DFT results

We ran r2SCAN on V substituting for Cu at an intrinsic stacking fault (ISF) on (111) in Cu in Fm-3m and found that its local magnetic moment on V in the site adjacent to the fault plane is 2.08 μ_B and its μ(V) far from the fault is 2.01 μ_B.